Computed values

* zinc-blende ZnSe in F-43m, P substituting for Zn, 1 in 16: OFR2 net spin magnetisation per cell 0.926 μB, maximum local spin moment 0.251 μB
* Al<sub>2</sub>Ga<sub>3</sub>In<sub>3</sub>P<sub>8</sub> in Pm, Si-on-Ga substitution (Si<sub>Ga</sub>) (site 1 of 3), 1 out of 6: r2SCAN (remark: doubtful) net spin magnetisation per cell 0.445 μB, maximum local spin moment 0.056 μB
* elpasolite CrNaK<sub>2</sub>F<sub>6</sub>, neutral F interstitial (F<sub>i</sub>), calculated in a cell of 30 atoms: r2SCAN+rVV10 net spin magnetisation per cell 8 μB, maximum local spin moment 2.531 μB
* rock-salt ZnO in Fm-3m, Si-on-Zn substitution (Si<sub>Zn</sub>), 1 out of 16: r2SCAN (remark: doubtful: the moment doesn't fit the electron count, so bands are partly filled on this k-mesh) net spin magnetisation per cell 0.592 μB, maximum local spin moment 0.045 μB
* SnNiCu<sub>2</sub>O<sub>4</sub> in P2/m, Cd-on-Cu substitution (Cd<sub>Cu</sub>) (site 1 of 2), 1 out of 8: LDA (remark: doubtful: the moment doesn't fit the electron count, so bands are partly filled on this k-mesh) net spin magnetisation per cell 7.713 μB, maximum local spin moment 1.436 μB
* VZn<sub>2</sub>O<sub>4</sub> in Imma, In-on-Zn substitution (In<sub>Zn</sub>) (6-fold site), 1 out of 8: r2SCAN net spin magnetisation per cell 5 μB, maximum local spin moment 1.067 μB
* KNbO3 in Amm2, Sn substituting for Nb, 1 in 8: LDA (remark: doubtful) net spin magnetisation per cell 0.030 μB, maximum local spin moment 0.002 μB
* MnYMg<sub>14</sub> in P-6m2, Pb-on-Mg substitution (Pb<sub>Mg</sub>) (next to 12 Mg), 1 out of 42: HSE06 (remark: doubtful: differences from other cells or methods may come from unequal k-meshes, smearings or other settings) net spin magnetisation per cell 14.88 μB
* FeZnPO<sub>5</sub> in P-1, neutral antisite Fe on the Zn sublattice (Fe<sub>Zn</sub>), calculated in a cell of 32 atoms: PBEsol net spin magnetisation per cell 4.032 μB, maximum local spin moment 3.538 μB
* Al<sub>2</sub>Co<sub>8</sub>MoNb in P3m1, neutral Al vacancy (V<sub>Al</sub>) (next to 3 Al, 12 Co and 1 Nb), calculated in a cell of 36 atoms: PBEsol (remark: doubtful) net spin magnetisation per cell 8.157 μB
* Bi<sub>2</sub>Cs<sub>2</sub>O<sub>5</sub> in P1, N-on-O substitution (N<sub>O</sub>) (site 5 of 5), 20% N doping: HSE06 (remark: doubtful) net spin magnetisation per cell 0.500 μB, maximum local spin moment 0.212 μB
* chalcopyrite ZnSiN<sub>2</sub>, Cu-on-Zn substitution (Cu<sub>Zn</sub>), 1 out of 10: PBEsol+SOC net spin magnetisation per cell 0.997 μB, maximum local spin moment 0.456 μB, largest single-atom μ<sub>orb</sub> (magnitude) 0.098 μB
* PtSnS<sub>4</sub> in P-3m1, neutral interstitial H (H<sub>i</sub>), calculated in a cell of 36 atoms: r2SCAN+D3(BJ) (remark: doubtful) net spin magnetisation per cell 0.118 μB, maximum local spin moment 0.016 μB
* In<sub>2</sub>ZnSSe<sub>3</sub> in P1, Sb-on-Se substitution (Sb<sub>Se</sub>) (site 2 of 3), 1 out of 15: PBEsol (remark: doubtful: the moment doesn't fit the electron count, so bands are partly filled on this k-mesh) net spin magnetisation per cell 0.854 μB, maximum local spin moment 0.235 μB
* MoSSe, P-on-Se substitution (P<sub>Se</sub>) in a sheet, 1 out of 12: PBEsol net spin magnetisation per cell 1 μB, maximum local spin moment 0.248 μB
* BiBr in P-1, Pb-on-Bi substitution (Pb<sub>Bi</sub>) (site 1 of 4), 1 out of 16: SCAN net spin magnetisation per cell 1 μB, maximum local spin moment 0.290 μB
* SnBaO<sub>3</sub> in I4/mcm, N-on-O substitution (N<sub>O</sub>) (site 2 of 2), 1 out of 18: HLE16 net spin magnetisation per cell 1.001 μB, maximum local spin moment 0.723 μB
* AlInZr<sub>2</sub> in I4/mmm, Fe-on-Al substitution (Fe<sub>Al</sub>), 1 out of 8: r2SCAN (remark: doubtful) net spin magnetisation per cell 2.598 μB
* Al<sub>2</sub>MgSe<sub>4</sub> in P-42m, P-on-Se substitution (P<sub>Se</sub>), 1 out of 16: r2SCAN net spin magnetisation per cell 1 μB, maximum local spin moment 0.461 μB
* SnHgSrBa in F-43m, neutral antisite Ba on the Hg sublattice (Ba<sub>Hg</sub>), calculated in a cell of 32 atoms: r2SCAN (remark: doubtful: the moment doesn't fit the electron count, so bands are partly filled on this k-mesh) net spin magnetisation per cell 0.554 μB, maximum local spin moment 0.063 μB
* orthorhombic perovskite CuSeO<sub>3</sub>, Te-on-Se substitution (Te<sub>Se</sub>), 25% Te doping: mTASK net spin magnetisation per cell 4 μB, maximum local spin moment 0.687 μB
* W<sub>2</sub>CuCaO<sub>8</sub> in P-1, neutral antisite Cu on the W sublattice (Cu<sub>W</sub>), calculated in a cell of 36 atoms: r2SCAN+D3(BJ)-ATM net spin magnetisation per cell 2 μB, maximum local spin moment 0.801 μB
* Cs<sub>2</sub>GeCl<sub>5</sub>Br in I4mm, Se-on-Br substitution (Se<sub>Br</sub>), 1 out of 4: PBEsol net spin magnetisation per cell 1 μB, maximum local spin moment 0.504 μB
* Ni<sub>2</sub>SiO<sub>4</sub> spinel, P-on-Ni substitution (P<sub>Ni</sub>), 1 out of 8: TASK net spin magnetisation per cell 13 μB, maximum local spin moment 1.715 μB
* MnIn2GeO6 in R3, Cu substituting for Mn, 1 in 4: r2SCAN (remark: doubtful: the moment doesn't fit the electron count, so bands are partly filled on this k-mesh) net spin magnetisation per cell 15.2 μB, maximum local spin moment 4.197 μB
* Fe<sub>2</sub>Cs<sub>4</sub>O<sub>5</sub> in C2/c, neutral O vacancy (V<sub>O</sub>) (site 2 of 3), calculated in a cell of 44 atoms: r2SCAN+rVV10 (remark: not the ground state) net spin magnetisation per cell 38 μB, maximum local spin moment 3.728 μB
* Pd<sub>14</sub>MnMg in P4/mmm, neutral Pd vacancy (V<sub>Pd</sub>) (site 1 of 5), calculated in a cell of 32 atoms: r2SCAN (remark: doubtful) net spin magnetisation per cell 15.26 μB
* BiNiAsO<sub>5</sub> in P-1, Ag-on-Ni substitution (Ag<sub>Ni</sub>), 1 out of 4: optB88-vdW net spin magnetisation per cell 7 μB, maximum local spin moment 1.609 μB
* GaAlP2 in P3m1, neutral P vacancy (next to 3 Al and 1 Ga), 36-atom cell: r2SCAN net spin magnetisation per cell 0.997 μB, maximum local spin moment 0.209 μB
* NbBr<sub>2</sub>I<sub>2</sub> in Immm, S-on-I substitution (S<sub>I</sub>) (site 1 of 2), 1 out of 16: LDA net spin magnetisation per cell 0.999 μB, maximum local spin moment 0.286 μB
* GaAcF<sub>6</sub> in R-3m, neutral interstitial O (O<sub>i</sub>), calculated in a cell of 24 atoms: MGGAC net spin magnetisation per cell 2 μB, maximum local spin moment 1.428 μB
* NiF<sub>2</sub> in Cmmm, Fe-on-Ni substitution (Fe<sub>Ni</sub>), 1 out of 8: PBEsol (remark: doubtful: it relaxed to a cell whose proportions differ from the given one's by over 8%) net spin magnetisation per cell 2.145 μB, maximum local spin moment 3.695 μB